Compound, Space group, System, Theory, Remark, Result
As substitutional at the Se site of freestanding single-layer 1T-HfSe₂, -, -, HSE, such values missed their lab check, (-/+) thermodynamic transition level above the valence band edge 0.30 eV; (-/+) thermodynamic transition level below the conduction band edge 1.06 eV; vacuum-referenced (+1/-1) charge transition level -5.84 eV
amorphous In-Zn oxide (In:Zn = 5:1), -, "O atom (of a hydroxyl; neighbours In at 2.17 Å (which has 5 O), In at 2.25 Å (6 O), In at 2.28 Å (6 O); H at 0.995 Å; 0.99 Å from the defect) at interstitial H (charge -1; as a hydroxyl; nearest metals In at 2.6 Å, In at 2.6 Å, In at 2.7 Å, Zn at 2.9 Å and In at 2.9 Å)", HSE06 ΔSCF on r2SCAN geometries, "a learned potential made the glass; it may ionize in a larger cell; metals trap two of the electrons, and in HSE06 such forms are almost never as stable as charge +1; includes a lasting rearrangement of the glass; without the cell's charged background, about 0.2 eV higher per unit of positive charge", XPS chemical shift ΔEb of the O 1s level relative to its mean in the defect-free film 1.62 eV
ScF₃ (100) facet at its site of sixfold coordination, -, "reaction Sc* + 3 F* + HI(g) → Sc vacancy + ScF2I(g) + HF(g) at a top Sc atom (originally bonded to 6 F), A = 1.62 nm² per surface cell", HSE06-D3(BJ)//r2SCAN+rVV10, r2SCAN+rVV10 missed its lab check on which materials etch; includes a rearrangement of the surface; the vacancy's form may be peculiar to r2SCAN+rVV10, "overall reaction energy, normalised to the number of atoms removed 5.16 eV"
amorphous In-Ga-Zn-O (In:Ga:Zn = 2:1:3), -, "O atom (bonded to 3 In and 1 Zn; 3.13 Å from the defect) at interstitial H (charge +1; as a hydroxyl; nearest metals Zn at 2.3 Å, Zn at 2.5 Å, Zn at 2.5 Å, Zn at 2.6 Å and Ga at 2.8 Å)", r²SCAN, "not checked against measurements; a learned potential made the glass; without the cell's charged background, about 0.2 eV higher per unit of positive charge; with the core hole its sign may differ", "O 1s binding energy shift without final-state effects, relative to the O average in the defect-free film -0.23 eV; O 1s binding energy shift in the initial-state approximation, relative to the same atom without the defect -0.01 eV"
"Sr/W co-substituted ZrO₂ (monoclinic, P21/c) with cation fractions of 6.25% and 6.25%, respectively", -, "cell and ions relaxed to zero stress, single Zr₂₈Sr₂W₂O₆₄ SQS cell", r2SCAN+rVV10, not checked against measurements, average high-frequency dielectric constant ε∞ 4.96
amorphous In-Ga-Zn oxide (In:Ga:Zn = 1:4:1), -, "O atom (neighbours Ga at 1.85 Å (which has 3 O), Zn at 1.95 Å (4 O), In at 2.06 Å (6 O); 3.23 Å from the defect) at an O vacancy (charge 0; the missing O was bonded to 3 Ga; nearest metals Ga at 1.4 Å, Ga at 1.6 Å, Ga at 2.1 Å, Ga at 2.8 Å and Ga at 3.4 Å), 1 eV broadening, energy scale calibrated to ZnO's measured peak", LAK with a full core hole on r2SCAN geometries, such values missed their lab check; a learned potential made the glass, O K-edge absorption onset at a cross section of 0.25 Mb 531.75 eV; normalized first moment of the O K-edge XAS spectrum over 528–548 eV 538.84 eV; O K-edge XAS peak position (1st of 3 peaks) 535.8 eV; O K-edge absorption peak energy (2nd of 3 peaks) 539.1 eV; photon energy at the 3rd of 3 O K-edge absorption maxima 544.5 eV
alpha-quartz GeO2, P3121, "Hf on Ge's site next to Hf on Ge's site, charge +1, spin 1/2, about C1 symmetry, nucleus: O with 1 Ge at 1.74 Å and 1 Hf at 1.94 Å, 2.54 Å from the atom with the most spin", HSE, "a lower, rearranged state exists", integrated p spin density inside the atomic PAW sphere 0.087 electrons
"CoCl₂(ads) → CoCl(ads) + Cl(ads) on Si-terminated CoSi₂(111), CH₃-precovered at 5.4 nm⁻²", -, lateral cell area: 1.12 nm², harmonic transition-state theory on optB88-vdW//rev-vdW-DF2, the same calculation in rev-vdW-DF2 missed its lab check on clean surfaces' barriers; the saddle has no imaginary mode on a rigid slab; the surface itself rearranges, decadic logarithm of the reactive sticking coefficient at 300 °C in the absence of blocking by the layer 0.0
monoclinic HfO2(001) on amorphous SiO2, -, O atom (bonded to 4 Hf at 2.08 to 2.27 Å; 2.6 Å from the defect's centre; 2.5 Å into the monoclinic HfO2 from the interface) at an O vacancy (charge +2; 3.4 Å into the monoclinic HfO2 from the interface) in a stack, r2SCAN ΔSCF on HSE06 geometries, atoms' shifts narrowly missed their lab check; one small model of the interface; atoms move off their sites; the defect has rebonded away from its first site, O 1s core-level shift relative to the same atom in the defect-free structure 0.53 eV
"hydroxylated monoclinic HfO2(-111), with 2.3 terminal OH and 2.3 bridging OH per nm²", -, "Si atom (bonded to 4 Br, and to 2 O of the surface) of intact adsorbed SiBr4, coverage 0.76 per nm²", r2SCAN on r2SCAN+rVV10 geometries, "partly dissociated, with a bond stretched by over 18%; at best metastable, as a reacted form is lower", "ground-state Bader charge of Si 2.74 e; Bader charge on Si in the core-hole state, including the charge of the hole 2.03 e; increase in the adsorbate's Bader electron population with the core hole (an overestimate of the charge transfer) 0.43"
surface reaction CH₂CHCH₂* → CH₂CHCH* + H* on nickel-terminated δ-Ni₂Si(100) (axes b < a < c) precovered with 11.5 silicon atoms/nm², -, lateral cell area: 1.05 nm², optB88-vdW//rev-vdW-DF2, "the same calculation in rev-vdW-DF2 missed its lab check on clean surfaces' barriers; the surface itself rearranges; the barrier may be too high, as the path starts above the reactants' lowest state", "ETS − EIS, with the adsorbed reactant as initial state 1.52 eV"
bare (111)-oriented Rh, -, "band of the Hf-Cl stretch of Cl bonded to Hf (one mode per cell) at the reacting site after the step HfCl4 → HfCl3* + Cl*, A_cell = 1.0 nm²", rev-vdW-DF2, such values missed their lab check in r2SCAN+rVV10; the product may have lower forms, wave number (harmonic) 360 1/cm